Simulation summary

Va<sub>Mg</sub> migration in ordered Mg<sub>0.125</sub>Zn<sub>0.875</sub>Se [F-43m] (ion charge: 2, path: the easiest) was studied in r²SCAN on a learned potential's paths, where its migration barrier by its own sites alone equals 2.08 eV.
Within DFT-HSE06, interstitial O next to interstitial O in 4H-SiC [P63mc] (remark: O_i–O_i(+2) can rearrange into a lower defect; shallow levels aren't counted) is found to have a highest stable charge of 2 e.
Within r²SCAN+rVV10, the In–P antisite pair in ZB InP (charge: 0) is found to have an energy to exchange two nearby atoms of 3.35 eV.
A vacant P site (VP) in ordered CdGe<sub>0.5</sub>Si<sub>0.5</sub>P<sub>2</sub> [I-4] was studied in r²SCAN with HSE06 band edges, where its unpaired electrons (charge +1) equals 0.00, its unpaired electrons (charge 0) equals 1, its unpaired electrons (charge -1) equals 0.00 and its unpaired electrons (charge -2) equals 1.
An interstitial H atom (H<sub>i</sub>) in MgBa<sub>2</sub>C<sub>6</sub>O<sub>6</sub>N<sub>6</sub> [R-3] (growth conditions giving the lowest defect formation energy) was studied in r²SCAN with HSE06 band edges, where its formation energy with Fermi level in mid gap equals 1.12 eV.
Within RPA+ on HSE06's orbitals, Ge migration by the vacancy mechanism in GeO2 (rutile, charge -4) (remark: not checked against measurements) is found to have a migration barrier (one hop, over the second shortest distance, 3.43 Å) of 3.07 eV.
Within r²SCAN+rVV10 with HSE06 band edges, a vacant P site (VP) in Ca<sub>2</sub>SrP<sub>2</sub> [P-3m1] (remark: further charges may be stable) is found to have a zero phonon line (electron capture at charge +2) of 1.37 eV, a relaxation energy (electron capture at charge +2) of 0.33 eV, a mean phonon energy (electron capture at charge +2) of 23 meV, a lower bound on the Huang Rhys factor (electron capture at charge +2) of 14.6, a classical barrier to nonradiative capture (electron capture at charge +2) of 0.81 eV and an emission peak if radiative (electron capture at charge +2) of 1.04 eV.
Within DFT-r2SCAN, Gd4Hf3O12 [P-1] is found to have an energy above hull of 0.0 meV/atom, a cohesive energy of 7.44 eV/atom, a density of 8.74 g/cm³ and a formation energy with spin-orbit coupling of -3.795 eV/atom.
A Si-for-N substitution (SiN) in C<sub>28</sub>H<sub>16</sub>Cu<sub>2</sub>FeN<sub>12</sub> [P-1] (chemical potentials from equilibrium with the compound's decomposition products, position 2i, (x, y, z) = (0.12, 0.09, 0.86)) was studied in r²SCAN+rVV10 with HSE06 band edges, where its formation energy with Fermi level in mid gap equals 5.34 eV.
the Al<sub>13</sub>Ru<sub>4</sub> (40-1) surface [C2/m] (4 Al (out of Ru<sub>2</sub>Al<sub>9</sub>) termination above 2 Al, Ru<sub>2</sub>Al<sub>5</sub> (out of Ru<sub>2</sub>Al<sub>9</sub>) and Al) was studied in DFT-r2SCAN, where its work function equals 4.12 eV.
the Rb<sub>3</sub>NpO<sub>4</sub>(OH)<sub>2</sub>·H<sub>2</sub>O (010) surface [P2<sub>1</sub>/c] (OH termination above RbH) was studied in DFT-r2SCAN, where its surface energy equals 0.22 J/m².
Within DFT-r2SCAN, the GaZr<sub>2</sub>C (10-11) surface [R-3m] (Zr termination above C) is found to have a work function of 2.97 eV.
Within DFT-HSE06, the Mg–Ga complex (MgSi–GaSi) in quartz (SiO<sub>2</sub>) [P3<sub>2</sub>21] is found to have a binding energy (positive if they attract) (Fermi level at mid-gap) of -1.06 eV.
A vacant Sc site (VSc) in ScY<sub>3</sub>O<sub>6</sub> [R-3] (3b lattice site, (x, y, z) = (0, 0, 0.5), growth limit where this defect forms most easily) was studied in r²SCAN with HSE06 band edges, where its formation energy with Fermi level at valence band top (charge +3) equals 4.63 eV, its formation energy with Fermi level at valence band top (charge +2) equals 4.88 eV, its formation energy with Fermi level at valence band top (charge +1) equals 5.65 eV, its formation energy with Fermi level at valence band top (charge 0) equals 6.74 eV, its formation energy with Fermi level at valence band top (charge -2) equals 9.57 eV and its formation energy with Fermi level at valence band top (charge -3) equals 11.61 eV.
RbGeH [P2<sub>1</sub>/m] was studied in r²SCAN+rVV10, where its layer thickness between outermost nuclei equals 4.21 Å, its layer spacing in the crystal equals 6.67 Å and its shortest contact between layers equals 3.87 Å.
Within r²SCAN with HSE06 band edges, a La-for-Sr substitution (LaSr) in beta-SrCN<sub>2</sub> [R-3m] (growth conditions giving the lowest defect formation energy) (remark: further charges may be stable) is found to have a formation energy with Fermi level at valence band top (charge +1) of -2.67 eV and a formation energy with Fermi level at valence band top (charge -1) of 5.21 eV.